Q: What does r²SCAN+rVV10 give for Nb3N2 (Immm)?
A: The density is 8.29 g/cm³, the energy above competing phases is 93 meV/atom, the cohesive energy is 7.12 eV/atom and the states at Fermi level is 0.55 per eV per atom.

Q: What does r²SCAN+rVV10 with HSE06 band edges give for P42/mbc PdSe(001) on C2/m AlNbO4(001)?
A: The valence offset (film less substrate) is 3.29 eV and the conduction offset (film less substrate) is -0.917 eV.

Task: estimate the r²SCAN+rVV10 result for cubic CsBr(110) covered by cubic Na2O(110), lattice match 2.
Answer: work of separation 0.307 J/m², shortest distance across 2.96 Å and interface dipole 0.228 eV

Task: estimate the DFT (r2SCAN) result for ScLuO3 (P63cm, hexagonal).
Answer: volume 12.9 Å³/atom

Q: What does r²SCAN+rVV10 give for orthorhombic CaPtO3(010) covered by tetragonal MgF2(100)?
A: The work of separation is 1.23 J/m², the shortest distance across is 2.00 Å and the interface dipole is -0.222 eV.

Q: What does r²SCAN+rVV10 with HSE06 band edges give for a hexagonal La(0001)/tetragonal ZnF2(100) stack (remark: this method failed a lab check: a barrier's change between two metals on one substrate)?
A: The electron barrier is 0.0808 eV and the hole barrier is 6.07 eV.

Q: What does DFT (r2SCAN) give for ZnHf5B8 (Pmma, orthorhombic)?
A: The formation energy is -0.95 eV/atom.

Task: estimate the r²SCAN+rVV10 result for 4H SiC(11-20) covered by cubic Bi4Si3O12(100).
Answer: work of separation 1.40 J/m², shortest distance across 1.65 Å and interface dipole -0.939 eV

Q: What does r²SCAN+rVV10 with HSE06 band edges give for a hexagonal Be(0001)/cubic MgAl2O4(111) stack, lattice match 2 (remark: this method failed a lab check: a barrier's change between two metals on one substrate)?
A: The electron barrier is 3.83 eV and the hole barrier is 3.44 eV.

Task: estimate the DFT (r2SCAN) result for a (113) slab of Ga4Hf8N (P4/mmm, tetragonal).
Answer: surface energy 1.76 J/m2

Task: estimate the r²SCAN+rVV10 result for Y6CaTe8 (Fm-3m, cubic).
Answer: bulk modulus 58 GPa

Task: estimate the r²SCAN+rVV10 with HSE06 band edges result for P-3m1 Ti2O(10-10) on P42/mnm SnO2(101) (remark: this method failed a lab check: a barrier's change between two metals on one substrate).
Answer: electron barrier -0.550 eV and hole barrier 3.40 eV